Calculated properties

tetragonal PbTiO3, Al_Pb by r2SCAN with HSE06 band edges (remark: a further charge may be stable; this method missed its lab check) => q_max (stable charge states) 1 e, lowest charge state that is stable 0.00 e
beta-Si3N4, Al_i by hybrid DFT (HSE06) (remark: a lower state may be missing; a further charge may be stable; this method missed its lab check) => q_max (stable charge states) 3 e
4H-SiC (P63mc), Au on Si's site, on the 2b site with 4 C neighbours at a mean 1.89 Å by DD-RSH-CAM (remark: a charge may not be stable) => q_max (stable charge states) 2 e
B-Ta2O5 (C2/c), F_O, on the 8f site with 2 Ta neighbours at a mean 1.92 Å by hybrid DFT (HSE06) (remark: a further charge may be stable; this method missed its lab check) => q_max (stable charge states) 1 e, lowest charge state that is stable 0.00 e
ordered Hf0.5Zr0.5O2 (P-1), Cu_Zr, an ordered alloy by DD-RSH-CAM (remark: the carriers may be the host's own; a charge may not be stable; a further charge may be stable; this method missed its lab check) => q_max (stable charge states) 3 e
zinc-blende GaSb (F-43m), C_i by r2SCAN+rVV10 with HSE06 band edges (remark: a lower state may be missing) => q_max (stable charge states) 1 e, lowest charge state that is stable -1 e
zinc-blende CdS (F-43m), interstitial P by DD-RSH-CAM (remark: a lower state may be missing; a further charge may be stable; this method missed its lab check) => q_max (stable charge states) 3 e
2H-MoTe2, In_Mo by hybrid DFT (HSE06) (remark: not checked against measurements) => q_max (stable charge states) 1 e
rhombohedral BaTiO3 (R3m), C on Ti's site by r2SCAN with HSE06 band edges (remark: the carriers may be the host's own; a charge may not be stable; a further charge may be stable) => q_max (stable charge states) 4 e
zinc-blende Ge0.5Si0.5, Ta_Ge by DD-RSH-CAM (remark: a charge may not be stable) => q_max (stable charge states) 1 e
ordered Ga0.125Al0.875N (Cm), Cr_Al, an ordered alloy, on the 4b site with 4 N neighbours at a mean 1.89 Å by hybrid DFT (HSE06) (remark: a charge may not be stable; this method missed its lab check) => q_max (stable charge states) 2 e, lowest charge state that is stable -2 e
CuAu-I Ga0.5Al0.5As, Sn_Al, an ordered alloy by DD-RSH-CAM (remark: this method missed its lab check) => q_max (stable charge states) 1 e, lowest charge state that is stable 0.00 e
GeSi3 (P-4m2), K on Ge's site, an ordered alloy by r2SCAN with HSE06 band edges (remark: a further charge may be stable; this method missed its lab check) => q_max (stable charge states) 0.00 e, lowest charge state that is stable -1 e
cubic Sc2O3 (Ia-3), Zr on Sc's site, on the 8a site with 6 O neighbours at a mean 2.12 Å by hybrid DFT (HSE06) (remark: this method missed its lab check) => q_max (stable charge states) 1 e, lowest charge state that is stable -1 e
1T-HfS2 (P-3m1), Sn_Hf by r2SCAN+rVV10 with HSE06 band edges => q_max (stable charge states) 0.00 e
In4AsP3 (P-43m), C on P's site, an ordered alloy by DD-RSH-CAM (remark: this method missed its lab check) => q_max (stable charge states) 0.00 e, lowest charge state that is stable -1 e
α-GeTe (R3m), Ru on Ge's site by DD-RSH-CAM (remark: a charge may not be stable; this method missed its lab check) => q_max (stable charge states) 0.00 e, lowest charge state that is stable -3 e
ferroelectric LiTaO3, C_O by hybrid DFT (HSE06) (remark: a further charge may be stable) => q_max (stable charge states) 4 e, lowest charge state that is stable -2 e
ordered In0.125Al0.875N (Cm), Sb_In, an ordered alloy by hybrid DFT (HSE06) => q_max (stable charge states) 2 e
rhombohedral MoS2, Co_i by r2SCAN+rVV10 with HSE06 band edges (remark: a lower state may be missing) => q_max (stable charge states) 1 e, lowest charge state that is stable -1 e
ferroelectric orthorhombic HfO2, Zr_Hf by r2SCAN with HSE06 band edges (remark: a further charge may be stable) => q_max (stable charge states) 0.00 e
zinc-blende AlSb, Fe_i by r2SCAN+rVV10 with HSE06 band edges (remark: a lower state may be missing) => q_max (stable charge states) 1 e, lowest charge state that is stable -1 e
cubic BAs (F-43m), Sn_B by hybrid DFT (HSE06) (remark: a further charge may be stable; this method missed its lab check) => q_max (stable charge states) 1 e, lowest charge state that is stable 0.00 e
Dy2O3 (Ia-3), interstitial Mo by r2SCAN with HSE06 band edges (remark: a lower state may be missing; a further charge may be stable) => q_max (stable charge states) 6 e, lowest charge state that is stable 0.00 e